Simulation summary

| Formula | Symmetry | Case | Functional | Remark | Result |
|---|---|---|---|---|---|
| trigonal CuZnS₂ | No. 156 | point defect Sb_Cu, +2% biaxial strain in the (0001) plane, 1/9 doping | DFT (PBE) | doubtful: it includes the strain energy of another functional's geometry | substitution energy -0.37 eV |
| Hf2Ti2CN3 | R3m | Zr substituting for Hf (next to 6 N), 25% Zr | DFT (PBEsol) | - | a-axis length 3.115 Å; c-axis lattice parameter 30.31 Å; average distance from the dopant site to its 6 nearest neighbors 2.245 Å; relative change in mean atomic volume 0.468 % |
| AlInGa2S6 | R3 | - | rSCAN | - | hole eff. mass (directional harmonic avg.) 0.642 m0 |
| eta-Zr₄Ru₂N | - | point defect Va_Zr (q = 0) (6-fold site), 28-atom simulation cell, with respect to the elemental phases | PW91 | doubtful: it includes the strain energy of another functional's geometry | energy of formation 2.89 eV |